Calculated properties

## (1 1 1) MnAlSi surface in P4/nmm
r²SCAN results
E_vac − EF: 4.45 eV